DFT results

According to PBEsol, trigonal Ga5AlP3N3 [P3m1, trigonal] (remark: without LO-TO splitting) has a top optical phonon of 628 cm⁻¹.
At the HSE06 level, trigonal FrRbAg2Te2 [P-3m1, trigonal] (at p = 1.5 GPa) (remark: without LO-TO splitting) shows a top optical phonon of 140 cm⁻¹.
At the r²SCAN level, orthorhombic Ti4TaV3Mn2 [Amm2, orthorhombic] (+2% strain applied along the [100] axis) (remark: without LO-TO splitting) shows a top optical phonon of 318 cm⁻¹.
According to MACE-MPA-0 (machine-learned potential), Mn2FeGe [F-43m] (remark: without LO-TO splitting) has a top optical phonon of 225 cm⁻¹.
At the PET-OMat-S (machine-learned potential) level, MgHfPd2 [Fm-3m] (+1% biaxial strain in the (111) plane) (remark: without LO-TO splitting) shows a top optical phonon of 261 cm⁻¹.
According to HSE06, tetragonal InBi [P4/nmm, tetragonal] (+1.5% shear deformation between [100] and [001]) (remark: without LO-TO splitting) has a top optical phonon of 129 cm⁻¹.
According to PET-OMat-S (machine-learned potential), Cs2MgSiTe4 [I-42m] (remark: without LO-TO splitting) has a top optical phonon of 345 cm⁻¹.
At the PBEsol level, Hf4W [I4/m] (remark: without LO-TO splitting) shows a top optical phonon of 157 cm⁻¹.
According to MACE-MPA-0 (machine-learned potential), hexagonal CaCuP [P63/mmc, hexagonal] (remark: without LO-TO splitting) has a top optical phonon of 290 cm⁻¹.
At the EAM (force field) level, monoclinic Zr5Al2 [C2/m, monoclinic] (at p = 6 GPa) (remark: without LO-TO splitting) shows a top optical phonon of 239 cm⁻¹.
According to BEEF-vdW, hexagonal LiVTe2 [P63/mmc, hexagonal] (+2% (0001) biaxial strain, out-of-plane dimension fixed) (remark: doubtful: the result may have an error that comes from the set-up or the analysis; without LO-TO splitting) has a top optical phonon of 275 cm⁻¹.
At the PBEsol level, rhombohedral RbInO2 [R-3m, rhombohedral] (remark: without LO-TO splitting) shows a top optical phonon of 462 cm⁻¹.
At the r²SCAN level, tetragonal TiVCo2Sb2 [P-4m2, tetragonal] (remark: without LO-TO splitting) shows a top optical phonon of 272 cm⁻¹.
At the PET-OMAD-S (machine-learned potential) level, cubic AuGeSb [P213, cubic] (remark: without LO-TO splitting) shows a top optical phonon of 189 cm⁻¹.
According to HSEsol, tetragonal La3FeSb [P4mm, tetragonal] (remark: without LO-TO splitting) has a top optical phonon of 202 cm⁻¹.
At the PBEsol level, hexagonal Zr4SnC2Sb [P-6m2, hexagonal] (remark: without LO-TO splitting) shows a top optical phonon of 562 cm⁻¹.
According to Stillinger-Weber (force field), trigonal Zn3Hg3Se5Te [P3m1, trigonal] (remark: without LO-TO splitting) has a top optical phonon of 318 cm⁻¹.
According to PET-MAD-S 1.6 (machine-learned potential), Pt2CuIn [Cmmm] (remark: without LO-TO splitting) has a top optical phonon of 210 cm⁻¹.
According to HSE06, tetragonal Y3Ru2Ni [P4/mmm, tetragonal] (+2% (110) biaxial strain, out-of-plane dimension fixed) (remark: without LO-TO splitting) has a top optical phonon of 206 cm⁻¹.
According to rVV10, Sn5PbAs6 [Cm] (remark: without LO-TO splitting) has a top optical phonon of 206 cm⁻¹.
At the PBEsol level, 2H-AuAlO2 (remark: without LO-TO splitting) shows a top optical phonon of 773 cm⁻¹.
According to HSE06, rhombohedral AgYTe2 [R3m, rhombohedral] (remark: without LO-TO splitting) has a top optical phonon of 213 cm⁻¹.
At the PET-OMAD-S (machine-learned potential) level, trigonal Mg2LuAs2 [P-3m1, trigonal] (remark: without LO-TO splitting) shows a top optical phonon of 268 cm⁻¹.
At the r²SCAN level, trigonal AgAlSe2 [P3m1, trigonal] (remark: without LO-TO splitting) shows a top optical phonon of 362 cm⁻¹.
According to r²SCAN, monoclinic Sn3Se4 [C2/m, monoclinic] (remark: without LO-TO splitting) has a top optical phonon of 188 cm⁻¹.
At the HSE06 level, orthorhombic MoNi3 [Pmmm, orthorhombic] (remark: without LO-TO splitting) shows a top optical phonon of 286 cm⁻¹.
At the PET-OMAD-S (machine-learned potential) level, tetragonal BaSb2O6 [P4/mmm, tetragonal] (-1% (001) biaxial strain) (remark: without LO-TO splitting) shows a top optical phonon of 868 cm⁻¹.
At the HSE06+D3(BJ) level, monoclinic ZrSe2I2 [C2/m, monoclinic] (+1% (001) biaxial strain) (remark: without LO-TO splitting) shows a top optical phonon of 332 cm⁻¹.
At the r2SCAN+D3(BJ) level, Pd5SnSe2 [I4/mmm] (+1.5% biaxial strain in the (001) plane) (remark: without LO-TO splitting) shows a top optical phonon of 219 cm⁻¹.
At the HSE12 level, cubic PdAl2 [Fm-3m, cubic] (+4.5% shear deformation between [110] and [001]) (remark: without LO-TO splitting) shows a top optical phonon of 282 cm⁻¹.
At the PBEsol level, trigonal Ge3Si2C [P3m1, trigonal] (+0.5% (10-10) biaxial strain) (remark: without LO-TO splitting) shows a top optical phonon of 731 cm⁻¹.
At the HSE06 level, orthorhombic Mo3Al [Immm, orthorhombic] (remark: without LO-TO splitting) shows a top optical phonon of 381 cm⁻¹.